Simulation summary

crystal & system & functional & remark & upper-limit estimate of log10(k$_{∞}$ / s⁻¹) at T = 200 °C & upper-limit estimate of log10(k$_{∞}$ / s⁻¹) at T = 300 °C & upper-limit estimate of log10(k$_{∞}$ / s⁻¹) at T = 400 °C \\
\hline
gas-phase reaction [Ga(OMe)]2 → 2 Ga(OMe) & - & a collision-limit estimate on CCSD(T)//PBE0-D3(BJ) & not checked against measurements & 4.5 & 6.8 & 8.5 \\
gas-phase reaction GeMe3(OSiH3) → GeMe2(OSiH3) + Me & - & a collision-limit estimate on PBE0-D3(BJ) & not checked against measurements & -17.8 & -11.5 & -7.1 \\
gas-phase reaction Si(SiH3)(NMe2)3 → Si(SiH3)(NMe2)2 + NMe2 & - & a collision-limit estimate on ωB97M-V//PBE0-D3(BJ) & not checked against measurements & -22.9 & -15.4 & -10.1 \\
gas-phase reaction LuMe3 → LuMe2 + Me & - & a collision-limit estimate on ωB97M-V//PBE0-D3(BJ) & not checked against measurements & -13.6 & -8.1 & -4.3 \\
the gas-phase reaction ZrCl3(StBu) → ZrCl3 + StBu & - & a collision-limit estimate on PBE0-D3(BJ) & not checked against measurements & -19.6 & -12.8 & -8.0 \\
gas-phase reaction SiCpH3 → SiCpH2 + H & - & a collision-limit estimate on CCSD(T)//PBE0-D3(BJ) & not checked against measurements & -25.3 & -17.9 & -12.7 \\
the gas-phase reaction W(CO)5(py) → W(CO)5 + pyridine & py: pyridine & a collision-limit estimate on ωB97M-V//PBE0-D3(BJ) & not checked against measurements & 1.8 & 4.8 & 6.9 \\
gas-phase reaction Rh(CO)4 → Rh(CO)3 + CO & - & a collision-limit estimate on PBE0-D3(BJ) & not checked against measurements & 7.0 & 9.0 & 10.4 \\
gas-phase reaction [GaH]2 → 2 GaH & - & a collision-limit estimate on CCSD(T)//PBE0-D3(BJ) & not checked against measurements & 3.5 & 5.6 & 7.1 \\
gas-phase reaction Rh(iPr-amd)(cod) → Rh(iPr-amd) + cod & cod: 1,5-cyclooctadiene, iPr-amd: N,N'-diisopropylacetamidinato & a collision-limit estimate on r2SCAN-D4//PBE0-D3(BJ) & not checked against measurements; the functionals disagree widely; a ground state's spin is unsure & -21.4 & -14.0 & -8.8 \\
gas-phase reaction SiMe3(OH) → SiMe3 + OH & - & a collision-limit estimate on ωB97M(2)//PBE0-D3(BJ) & not checked against measurements & -42.7 & -32.2 & -24.8 \\
gas-phase reaction TeMe(NMe2) → TeMe + NMe2 & - & a collision-limit estimate on ωB97M(2)//PBE0-D3(BJ) & not checked against measurements; spin-orbit coupling is treated only roughly & -0.9 & 2.5 & 4.9 \\
gas-phase reaction MoCpMe(CO)3 → MoCp(CO)3 + Me & - & a collision-limit estimate on CCSD(T)//PBE0-D3(BJ) & not checked against measurements & -3.0 & 0.7 & 3.4 \\
gas-phase reaction Cu(acac)(C2H4) → Cu(acac) + C2H4 & acac: acetylacetonato & a collision-limit estimate on CCSD(T)//PBE0-D3(BJ) & not checked against measurements & 0.5 & 3.6 & 5.7 \\
the gas-phase reaction InMe2(NEt2) → InMe2 + NEt2 & - & a collision-limit estimate on r2SCAN-D4//PBE0-D3(BJ) & not checked against measurements & -5.8 & -1.3 & 1.8 \\
gas-phase reaction InMe2(NHEt) → InMe2 + NHEt & - & a collision-limit estimate on CCSD(T)//PBE0-D3(BJ) & not checked against measurements & -13.6 & -7.8 & -3.8 \\
gas-phase reaction La(SiH3)Cl2 → LaCl2 + SiH3 & - & a collision-limit estimate on ωB97M(2)//PBE0-D3(BJ) & not checked against measurements & -8.1 & -3.7 & -0.6 \\
the gas-phase reaction [Al(vinyl)3]2 → 2 Al(vinyl)3 & - & a collision-limit estimate on ωB97M-V//PBE0-D3(BJ) & not checked against measurements & 7.6 & 9.4 & 10.7 \\
gas-phase reaction Si(NMe2)(OH)3 → Si(NMe2)(OH)2 + OH & - & a collision-limit estimate on PBE0-D3(BJ) & not checked against measurements & -41.3 & -30.9 & -23.6 \\
the gas-phase reaction MoF5(NH2) → MoF5 + NH2 & - & a collision-limit estimate on ωB97M(2)//PBE0-D3(BJ) & not checked against measurements & -5.6 & -1.3 & 1.7 \\
gas-phase reaction WI5 → WI4 + I & - & a collision-limit estimate on ωB97M-V//PBE0-D3(BJ) & not checked against measurements; unsure, as CCSD(T) disagrees & 6.5 & 8.1 & 9.3 \\
the gas-phase reaction HfCp2Me2 → HfCpMe2 + Cp & - & a collision-limit estimate on ωB97M-V//PBE0-D3(BJ) & not checked against measurements & -26.5 & -18.1 & -12.3 \\
gas-phase reaction MnCp(C2Me2)(CO)2 → MnCp(CO)2 + butyne & C2Me2: 2-butyne, butyne: 2-butyne & a collision-limit estimate on ωB97M-V//PBE0-D3(BJ) & not checked against measurements; unsure, as CCSD(T) disagrees; a ground state's spin is unsure & 8.4 & 10.4 & 11.8 \\
gas-phase reaction TiCl3Br → TiCl2Br + Cl & - & a collision-limit estimate on CCSD(T)//PBE0-D3(BJ) & not checked against measurements & -24.0 & -16.8 & -11.8 \\